DFT-HSE06 predicts that the tetragonal Fe5GaAl4 (110) surface (P4/mmm) (8.1 Å thick) has a total magnetic moment per atom of 1.23 μB/atom.
PET-OMat-S (machine-learned potential) gives a neutral vacancy on the gallium sublattice (VGa) (site 1 of 6) in trigonal Ga6P3AsSb2 (P3m1) (supercell size: 36 atoms, reference: pure elements) a formation enthalpy of 2.10 eV.
DFT-r2SCAN gives a tin-for-silicon substitution (SnSi) in hexagonal Hf5Si3 (P63/mcm) (1 in every 18 substituted) a ΔE_sub of 1.27 eV.
DFT-r2SCAN predicts that an arsenic-for-silicon substitution (AsSi) in half-Heusler LiAlSi (1 in every 16 substituted) has a ΔE_sub of -0.44 eV.